Computed values

Compound	System	Functional	Remark	Result
gaseous SiCpCl3	name: trichloro(cyclopentadienyl)silane	binary-encounter-Bethe (BEB) theory on G0W0 levels//ωB97X-D3(BJ)	not checked against measurements	electron energy at the ionization cross section maximum 70 eV
H-terminated Ge(111) (one H per surface Ge atom)	ordered monolayer of the alkyne C6H10 (Ge-H* + R-C≡CH → Ge-CH=CHR*, R = butyl), 4.81 molecules per nm², 2 per cell	rev-vdW-DF2	not checked against measurements	grafting energy per molecule from the vapour onto the ungrafted surface (favourable when negative) -2.21 eV; areal reaction energy ΔE/A (uncoated surface and gas as reference, ΔE < 0 favorable) -10.6 eV/nm²
clean Cu₂O(111) surface	C atom (in C2H5Zn; bonded to 3 H and C, and to Cu of the surface) of reacted ZnEt2 (split into C2H5Zn (on Cu and O) and C2H5O (with O from the slab, with no bond to the surface)), coverage 0.81 per nm²	HSE06 ΔSCF on r2SCAN+rVV10 geometries	not checked against measurements; another termination may be more stable; the surface is metastable, as it has a lower form; includes a rearrangement of the slab; other products may be lower	C 1s core-level shift (CLS) relative to C bonded to 3 H and C in gas-phase ZnEt2 0.08 eV
wet-etch reaction in which aqueous NH₂O⁻ breaks the Si-Si bond of silicon modeled as a SiH(SiH₃)F-SiH₃ cluster	3 further explicit waters, etchant at 1 mol/L, associative path	LC-ωPBE-D3(BJ)/SMD//B3LYP-D4	this method missed its lab check; the change with temperature is unreliable	log10(k_Eyring/s⁻¹) per bond at 80 °C with 1 mol/L etchant 2.1
reaction H2* + Cl* → HCl* + H* on Si-terminated PtSi(011) (axes b < a < c) precovered with 6.3 Cl per nm²	1.58 nm² cell	optB88-vdW//rev-vdW-DF2	the same calculation in rev-vdW-DF2 missed its lab check on clean surfaces' barriers; the layer rearranges into a higher form than its reference, and a lower one may exist	activation energy relative to the separately adsorbed reactants 0.90 eV
Sc_Al in RuAl(100) (Al termination, depth 2.8 Å)	-	rev-vdW-DF2	this method missed its lab check on pure metals	reaction energy ΔE for host + Sc(s) → Sc-substituted host + Al(s) 0.18 eV; segregation energy relative to the equivalent site 5.8 Å below the surface (negative if this site is favored) -0.02 eV
TiF₄/Si₂Cl₆/H₂ thermal ALD of TiSi₂ on Si-terminated C49-TiSi₂(021) (a < c < b setting)	doses: 10 Pa for 2 s then 100 Pa for 10 s then 100 Pa for 10 s, with 5 s purges	a mean-field microkinetic model on r2SCAN+rVV10//rev-vdW-DF2 (worse than guessing on published processes)	this model missed its lab check; some by-products' volatility is assumed; no growth of TiSi2, with solid TiF3 favoured; that may be false, as this functional puts deposition too far uphill	net number of Si atoms deposited per unit area per cycle at 100 °C 0.00 atoms/nm²; net number of Ti atoms deposited per unit area per cycle at 100 °C 0.00 atoms/nm²; net number of Si atoms deposited per unit area per cycle at 200 °C -0.011 atoms/nm²; net number of Ti atoms deposited per unit area per cycle at 200 °C -0.0051 atoms/nm²
wurtzite GaN	Fe–O complex (Fe_Ga–O_N), charge 0, spin 2, about Cs symmetry, nucleus: Ga with 4 N at 1.90 to 1.96 Å, 3.28 Å from the atom with the most spin	HSE06	-	⁶⁹Ga quadrupolar coupling constant C_Q -15.0 MHz; quadrupole asymmetry parameter 0.23; net unpaired spin inside the atomic Voronoi polyhedron 0.002 electrons; s-projected spin magnetization within the atom's PAW sphere -0.001 electrons; integrated d spin density inside the atomic PAW sphere 0.001 electrons
Si₃N₄(101̄0) (β), bare then modified, 2 N ⟶ 3 O at 3.0 nm⁻²	recoil ejection of SiO from the surface, kick along the outward normal to the group SiO as a whole with ligands that it shared with its neighbours, which has 2 Si-N, 1 Si-O and 1 O-Si bonds to the surface and whose Si lies 0.88 Å below the highest atom, 1.32 nm² cell at 0 K, one trajectory after a recoil of 13.9 eV, the departing fragment being the kicked atoms with any ligands that hung on them, less any that have broken away	r2SCAN molecular dynamics	-	decelerating force on the departing fragment at 7.15 fs 9.31 eV/Å; decelerating force on the departing fragment at 15.75 fs 7.56 eV/Å; decelerating force on the departing fragment at 27.02 fs 5.05 eV/Å; decelerating force on the departing fragment at 43.82 fs -0.31 eV/Å; decelerating force on the departing fragment at 63.62 fs 1.71 eV/Å; decelerating force on the departing fragment at 86.82 fs -2.10 eV/Å
In₂O₃ with an amorphous structure	In atom (bonded to 6 O; 3.44 Å from the defect) at an O vacancy holding one H (charge +1; as H on metal; the missing O was bonded to 3 In; nearest metals In at 2.1 Å, In at 2.2 Å, In at 2.3 Å, In at 3.1 Å and In at 3.2 Å)	LAK on r2SCAN geometries	such values missed their lab check, which had only other elements; a learned potential made the glass	C_Q (e²qQ/h) of ¹¹⁵In -201 MHz
surface reaction CH₃OH_ads → CH₃O_ads + H_ads on Rh(211) with 2.8 × 10¹⁴ cm⁻² of preadsorbed CH₂CHCH₂	1.07 nm² cell	harmonic transition-state theory on RPBE//rev-vdW-DF2	the reactant is unbound in this method, so this means little	lg(k_fwd/s⁻¹) at 200 °C 5.3; lg(k_fwd/s⁻¹) at 300 °C 6.5; lg(k_fwd/s⁻¹) at 400 °C 7.4
chlorinated rutile TiO2(110), with 2.6 terminal Cl and 2.6 bridging Cl per nm²	etch step *TiCl2 + HCl(g) → *TiCl2-Cl + H (on 1 O), where Cl is shared with Ti (HCl splitting its H-Cl bond), at a site where one Ti atom starts bonded to O at 1.83, O at 1.84, O at 1.96, O at 2.01, Cl at 2.47, Cl at 2.50 Å, 1.15 nm² cell	RPBE//r2SCAN+rVV10	not checked against measurements; includes the strain of a crowded layer; other bonds change too; sensitive to the slab's thickness; the product isn't quite the equation's	energy change from the separated reactants to the product 0.76 eV